Computed values

Eliashberg theory (on r2SCAN's linear response, with PBEsol's spin-orbit correction) predicts that LaHfN2 in R-3m (spin-orbit: if heavy) has a r2SCAN superconducting coherence length in the clean limit, including any spin-orbit correction of 239 nm and a λ_ep⟨(ħω)²⟩ in r²SCAN, including any correction for spin–orbit coupling of 646 meV². DFT (r2SCAN) predicts that monoclinic RhMoSi2 in P21, No. 4 has a net magnetization of 0.0 μB per atom. DFT (r2SCAN) gives Ca9Pd in R-3 a lowest principal plasma energy of 3.20 eV, a middle principal plasma frequency normalised by the highest of 0.97, a solar absorption efficiency of a flat surface of 24 %, a visible light transmittance of a film 10 nm thick of 65 %, a −ε′/ε″ (633 nm) of 2.29 and a reflectance (633 nm) of 79 %. hybrid DFT (HSE06) predicts that rhombohedral LaScB2O6 in R-3, No. 148 has a theoretical electronic band gap of 6.7 eV. Boltzmann transport at a constant relaxation time (r2SCAN's bands fitted to HSE06's, with spin-orbit coupling) predicts that tetragonal Sc3Cu4LuO4Se4 in P4mm, No. 99 (temperature: 600, bands: hse06, doping: 21) has a Seebeck coefficient at 600 K and a hole concentration of 10²¹ cm⁻³ in the constant relaxation time approximation of 135 μV K⁻¹, a hole conductivity effective mass at p = 10²¹ cm⁻³ and 600 K of 0.89 m₀, a Fermi surface complexity factor at a hole concentration of 10²¹ cm⁻³ and 600 K of 5.1, a p-type PF_max (600 K, τ = 10 fs) of 58.7 μW/(cm K²), a p-type PF_max (best axis, 600 K, τ = 10 fs) of 88.1 μW/(cm K²) and a p-type PF_best/PF_worst at 600 K and the optimal doping for the best axis of 44.9. r2SCANh predicts that rutile HfO2 has a ΔE_f of -3.8 eV per atom. Experiment gives HfO2 (monoclinic, P21/c) a formation enthalpy of -1113 kJ/mol, or -3.845 eV/atom (298 K). r2SCAN+rVV10 gives trigonal Nb2Zr in P-3m1, No. 164 a theoretical electronic band gap of 0.0 eV. DFT (r2SCAN) predicts that hexagonal Tc3N in P-6m2, No. 187 has a minimum over directions of the r2SCAN phonon-limited resistivity ρ at 300 K of 12.82 micro-ohm cm, a r2SCAN electrical resistivity anisotropy ratio (max/min) of 1.52, a r2SCAN electron-phonon resistivity at 77 K in the Ziman approximation of 1.42 micro-ohm cm, a r2SCAN phonon-limited TCR at 300 K of 0.415 % per K, a Drude relaxation time at 300 K (r2SCAN) of 8.6 fs and a ħω_p (r²SCAN) of 5.84 eV. r2SCAN+rVV10 predicts that rhombohedral CaGe3Te4(11-20) surface in R3m, No. 160 has an E_surf of 0.4 J/m2. DFT (r2SCAN) predicts that TiCrTc2 in Fm-3m has a cell volume per atom of 14 Å³ per atom. Meep, on r2SCAN with the gap of HSE06 gives monoclinic Ga3InMg4Sr2N8 in P2/m, No. 10 a polarization extinction ratio (PER) of the wire grid at 193 nm of 46.2 dB and a WGP transmission T (λ = 193 nm) of 27 %. DFT (r2SCAN) gives ZrAuIn in F-43m a net magnetization of 0.0 μB per atom.